Simulation summary

| crystal | symmetry | case | method | result |
|---|---|---|---|---|
| LuHI2 | P63/mmc | - | HSE06+D3 | lattice constant a 3.913 Å; mean distance to the nearest neighbour 2.665 Å; shortest distance from I to its first shell of neighbours 3.071 Å; longest distance from I to its first shell of neighbours 3.071 Å |
| In3Fe2 | P-3m1 | under biaxial strain of +1% in the (0001) plane | r2SCAN | magnetic moment 0.99 μB/atom |